Simulation summary

a-SiO2 (4.1 OH/nm²), reaction O-H* + O-Sn(OH)3* → (O)2Sn(OH)2* + H2O (condensation; following O-H* + SnCl4 → O-SnCl3* + HCl and then O-SnCl3* + H2O → O-SnCl2(OH)* + HCl and then O-SnCl2(OH)* + H2O → O-SnCl(OH)2* + HCl and then O-SnCl(OH)2* + H2O → O-Sn(OH)3* + HCl; the grafted Sn is bonded to one O and one OH of the surface), 1.45 nm² cell; HSE06-D3(BJ)//r²SCAN+rVV10 (remark: not checked against measurements; one patch of a glass that a learned potential made); activation energy E_a 0.36 eV; reverse activation barrier E_a,r with respect to the adsorbed products 0.72 eV; overall activation energy (maximum energy increase from any state to any later state, including desorption) 0.79 eV
the aqueous cleavage of the Si-O bond of Si(OSiH3)(OH)2-OH (a cluster model of SiO2) by two HF, 3 further explicit waters, etchant at 1 mol/L, its parts already together, associative path; DLPNO-CCSD(T)/CBS//B3LYP-D4 plus ωB97M-V/SMD solvation (remark: this method missed its lab check; the change with temperature is unreliable); base-10 logarithm of the per-bond Eyring rate in s⁻¹ at 80 °C and a pre-associated etchant concentration of 1 mol L⁻¹ 1.3
gas-phase oxidative addition Rh(MeCp) + CH4 → RhH(MeCp)(CH3); ωB97M-V//ωB97X-D3(BJ); Eckart tunneling correction factor for the highest transition state on the singlet pathway at 100 °C 1.4; Eckart tunneling correction factor for the highest transition state on the singlet pathway at 200 °C 1.2; Eckart tunneling correction factor for the highest transition state on the singlet pathway at 300 °C 1.1; Eckart tunneling correction factor for the highest transition state on the singlet pathway at 400 °C 1.1
gaseous InF(NH2)2, name: diamidofluoroindium; binary-encounter-Bethe (BEB) theory on G0W0 levels//ωB97X-D3(BJ) (remark: not checked against measurements); electron energy at the peak of the ionisation cross section 90 eV
amorphous In-Ga-Zn oxide (In:Ga:Zn = 5:1:6), O atom (bonded to 2 In and 1 Zn; 2.95 Å from the defect) at interstitial H (charge +1; as a hydroxyl; nearest metals Zn at 2.5 Å, Zn at 2.5 Å, Zn at 2.5 Å, Zn at 2.6 Å and Zn at 2.8 Å); r2SCAN (remark: such values missed their lab check; a learned potential made the glass; includes a lasting rearrangement of the glass; the sign means little, as η is near 1); ¹⁷O QCC (C_Q) -4.59 MHz; quadrupole asymmetry parameter η 0.98
wurtzite Ga0.67Sc0.33N(0001) capacitor with W-terminated WN(0001) electrodes under short-circuit boundary conditions, 8 cation planes thick, ordered alloy with zigzag chains of the rarer cation, NiAs-type WN strained to fit the film, single domain; PBEsol with a finer k-mesh on r²SCAN+rVV10 geometries (remark: the same calculation in r2SCAN+rVV10 missed its lab check; an interface reacted; includes any change in the interface's bonding); electron barrier with polarization pointing away from the electrode minus that with it pointing toward the electrode -0.01 eV
second transition state in the aqueous cleavage of the Zn-O bond of Zn(OH)(H2O)2-OIn(OH)2(H2O) (a cluster model of an oxide of In, Ga, Zn or Sn, such as IGZO or ITO) by H2O2 (keeping its O-O bond), 3 further explicit waters, etchant at 1 mol/L, a path on which the metal first binds the new group; at this point: H transfer; B3LYP-D4/C-PCM; length of the Zn–O bond to the leaving group 2.052 angstrom; imaginary frequency magnitude 695 1/cm
a-HfO2 (6.7 OH/nm²), surface Hf atom (bonded to 5 O, and to O of the adsorbate; 2.9 Å below the adsorbate-free surface's top heavy atom) beside intact adsorbed Ti(OMe)4, coverage 0.84 per nm²; r²SCAN+rVV10 (remark: one small patch, and a learned potential made the glass; a bond of the surface opens); distance from Hf to its nearest bonded O neighbour 1.99 angstrom; maximum bond distance r_max(Hf–O) 2.13 angstrom; d(Hf–O_ads) 2.23 angstrom
H-terminated Ge(100)-(2×1) with one H per dimer atom, reaction Ge-H* + AlCl3 → Ge-Cl* + AlHCl2 (ligand's swap with surface hydrogen), 1.28 nm² cell; transition-state theory on ωB97M-V//r²SCAN+rVV10 (remark: not checked against measurements; the products lie above the transition state); log10 of the rate constant in s⁻¹ from the adsorbed state at 400 °C 5.5
amorphous In-Ga oxide (In:Ga = 1:2), O atom (bonded to 2 In and 2 Ga; to 1 In and 2 Ga without the defect; 2.38 Å from the defect) at interstitial H (charge -1; as H on metal; nearest metals Ga at 1.6 Å, In at 2.1 Å, Ga at 2.8 Å, Ga at 2.8 Å and Ga at 2.8 Å); r2SCAN (remark: not checked against measurements; a learned potential made the glass; usually not the lowest form at this charge; without the cell's charged background, about 0.2 eV higher per unit of positive charge; with the core hole its sign may differ); initial-state contribution to the O 1s binding energy shift from the average over O atoms in the defect-free film 0.16 eV; defect-induced initial-state shift in the O 1s binding energy of the same atom -0.41 eV
amorphous In-Zn oxide (In:Zn = 1:3), O atom (bonded to 2 In and 2 Zn; 3.39 Å from the defect) at interstitial H (charge +1; as a hydroxyl; nearest metals Zn at 2.4 Å, Zn at 2.5 Å, In at 2.6 Å, In at 2.7 Å and In at 2.7 Å); r2SCAN (remark: such values missed their lab check; a learned potential made the glass); ¹⁷O QCC (C_Q) 2.67 MHz; quadrupole asymmetry parameter η 0.48
a-In-Zn-O (cation ratio In:Zn = 1:5), In atom (bonded to 5 O; to 4 O without the defect; 2.88 Å from the defect) at interstitial H (charge +1; as a hydroxyl; nearest metals Zn at 2.4 Å, Zn at 2.4 Å, Zn at 2.5 Å, In at 2.7 Å and Zn at 2.7 Å); LAK on r²SCAN geometries (remark: such values missed their lab check, which had only other elements; a learned potential made the glass); ¹¹⁵In NQCC (C_Q) -280 MHz